{"compound": "SrFe2P4O14", "space_group": "P-1", "system": "+1.5% biaxial strain in the (001) plane", "method": "rSCAN", "remark": "not the ground state; doubtful", "average electron effective mass [m_0]": 7.79}
{"compound": "tetragonal Ba3ZrHf2O9", "space_group": "P4/mmm, tetragonal", "system": "-0.5% biaxial strain in the (001) plane", "method": "DFT (PBE)", "average electron effective mass [m_0]": 0.50}
{"compound": "Nb2O5", "space_group": "P2/m", "method": "r2SCAN meta-GGA", "minimum distance from Nb to any other atom [angstrom]": 1.901}
{"compound": "orthorhombic Fe7Pt8Ni", "space_group": "Cmmm, orthorhombic", "system": "-1% biaxial strain in the (001) plane", "method": "DFT (PBEsol)", "computed band gap [eV]": 0.00}
{"compound": "trigonal Zr2S3Se", "space_group": "P3m1, trigonal", "method": "rev-vdW-DF2", "density ρ [g/cc]": 4.203, "average nearest-neighbor distance [angstrom]": 2.587, "length of lattice vector a [angstrom]": 3.688, "lattice constant c [angstrom]": 12.00, "mean distance between the zirconium site and the 6 closest atoms [angstrom]": 2.599}
{"compound": "TiAl3", "space_group": "P4/mmm", "method": "r2SCAN meta-GGA", "lowest zone-center optical phonon frequency (negative if imaginary) [1/cm]": 121.4}
{"compound": "Li2Au3Cl6", "space_group": "C2/m", "system": "at 1.5 GPa", "method": "PBEsol+D3(BJ)", "remark": "doubtful", "density of states within about 0.4 eV of the Fermi energy [states/eV per atom]": 0.380}
{"compound": "hexagonal Cr3Co3Ge2", "space_group": "P-6m2, hexagonal", "method": "MACE-MPA-0 (machine-learned potential)", "elastic tensor component C44 [GPa]": 46.27}
{"compound": "orthorhombic Sc2AlN3", "space_group": "Immm, orthorhombic", "system": "-3% biaxial strain in the (001) plane", "method": "CHGNet 0.3.0+D3(BJ) (machine-learned potential)", "mean atomic volume [Å³/atom]": 9.8}
{"compound": "tetragonal Cd2SSe", "space_group": "P-4m2, tetragonal", "method": "DFT-LDA", "computed band gap [eV]": 0.62}
{"compound": "hexagonal FeTaS4", "space_group": "P-6m2, hexagonal", "system": "-1.5% biaxial strain in the (0001) plane", "method": "PBE+D3(BJ)", "out-of-plane strain normal to (0001) [%]": 0.795}
{"compound": "tetragonal WCu", "space_group": "P4/nmm, tetragonal", "method": "EAM (force field)", "remark": "doubtful: it relaxed to a cell whose proportions differ from the given one's by over 8%", "mean atomic volume [Å³/atom]": 14.5}
{"compound": "omega-phase Ti", "system": "-0.5% uniaxial strain along [11-20]", "method": "PET-OMAD-S (machine-learned potential)", "remark": "without LO-TO splitting", "highest Γ-point phonon frequency [1/cm]": 205}
{"compound": "YNi2Al3", "space_group": "P6/mmm", "system": "-4.5% biaxial strain in the (11-20) plane", "method": "DFT (PBEsol)", "remark": "doubtful: the average over energy may be far from the value at the Fermi level itself, and can even change the other way", "density of states within about 0.4 eV of the Fermi energy [states/eV per atom]": 0.485}
{"compound": "tetragonal NiPb3P4", "space_group": "I-42m, tetragonal", "system": "-1% biaxial strain in the (100) plane", "method": "DFT (PBE)", "mean atomic volume [Å³/atom]": 25.9}
{"compound": "Ca2BiNbO6", "space_group": "Pmm2", "method": "HSE06@PBE", "computed band gap [eV]": 2.57}
{"compound": "orthorhombic Ba3ZrSn2O9", "space_group": "Pmmm, orthorhombic", "system": "on the lattice of Ba3ZrTi2O9", "method": "r2SCAN+rVV10", "remark": "doubtful", "directionally averaged hole effective mass (harmonic mean) [m_0]": 1.167}
{"compound": "cubic AlSb", "method": "PBE+D4", "formation energy per atom [eV/atom]": -0.08, "observed": "formation enthalpy -12.034 kcal/mol (298 K)"}
{"compound": "monoclinic PtNiGe2", "space_group": "P21/c, monoclinic", "system": "-3.6% uniaxial strain along [001]", "method": "DFT (PBE)", "density of states within about 0.4 eV of the Fermi energy [states/eV per atom]": 0.325}
{"compound": "orthorhombic SrPtIn2", "space_group": "Cmcm, orthorhombic", "system": "+1.5% shear strain between [001] and [100]", "method": "DFT (PBE)", "density of states within about 0.2 eV of the Fermi energy [states/eV per atom]": 0.440, "strain energy per atom [meV atom⁻¹]": 0.877, "shear stress σ_s [GPa]": 0.740}
{"compound": "CdHgS2", "space_group": "P-4m2", "system": "+6.75% shear strain between [110] and [001]", "method": "r2SCAN meta-GGA", "strain energy per atom [meV atom⁻¹]": 8.797, "shear stress σ_s [GPa]": 1.635}
{"compound": "rhombohedral TiPtSi4", "space_group": "R-3m, rhombohedral", "method": "LAK", "density of states within about 0.2 eV of the Fermi energy [states/eV per atom]": 0.339}
{"compound": "tetragonal Zn4SnSiO8", "space_group": "I-4, tetragonal", "method": "MACE-MPA-0 (machine-learned potential)", "compression modulus [GPa]": 110}
{"compound": "tetragonal Pb2ZrNbO6", "space_group": "P4mm, tetragonal", "system": "+2.4% biaxial strain in the (001) plane", "method": "SevenNet-l3i5 (machine-learned potential)", "strain energy per atom [meV atom⁻¹]": 11.62, "average in-plane stress (σ_xx + σ_yy)/2 (tensile > 0) [GPa]": 5.286}
{"compound": "ZnSiN2", "space_group": "P-6m2", "method": "PBE+D3(BJ)", "remark": "without LO-TO splitting", "highest Γ-point phonon frequency [1/cm]": 719}
{"compound": "monoclinic Zr3GeO8", "space_group": "C2/m, monoclinic", "system": "on the lattice of Sn3GeO8", "method": "DFT (PBEsol)", "directionally averaged hole effective mass (harmonic mean) [m_0]": 2.116}
{"compound": "hexagonal MoReTe4", "space_group": "P-6m2, hexagonal", "system": "at 1 GPa", "method": "rVV10", "length of lattice vector a [angstrom]": 3.638, "lattice constant c [angstrom]": 13.68, "density ρ [g/cc]": 8.390, "average nearest-neighbor distance [angstrom]": 2.747, "minimum distance from Mo to its nearest neighbors [angstrom]": 2.770, "distance from molybdenum to the furthest atom in its first coordination sphere [angstrom]": 2.770}
{"compound": "trigonal Al4TeSeS2", "space_group": "P3m1, trigonal", "method": "PBE+D3(BJ)", "density ρ [g/cc]": 3.238, "average nearest-neighbor distance [angstrom]": 2.439, "length of lattice vector a [angstrom]": 3.724, "lattice constant c [angstrom]": 16.16, "mean distance between the aluminum site and the 4 closest atoms [angstrom]": 2.473}
{"compound": "pre-perovskite PbTiO3", "system": "+2% uniaxial strain along [110]", "method": "optB88-vdW", "strain energy per atom [meV atom⁻¹]": 1.534, "uniaxial stress σ (positive in tension) [GPa]": 1.712}
{"compound": "WTe2", "system": "two-dimensional (2D) nanosheet", "method": "revPBE", "ionization potential (IP) [eV]": 4.54}
{"compound": "orthorhombic Si2N2O", "space_group": "Cmc21, orthorhombic", "method": "PBE+D3(BJ)", "computed smallest direct gap [eV]": 4.946}
{"compound": "rhombohedral RuIr3O8", "space_group": "R-3, rhombohedral", "system": "-2.4% biaxial strain in the (0001) plane", "method": "DFT (PBE)", "remark": "doubtful", "density of states within about 0.4 eV of the Fermi energy [states/eV per atom]": 0.583}